Calculations on HfMoO4(TeO3) (space group P-1) with HSE06 yield a calculated minimum direct energy gap of 4.98 eV.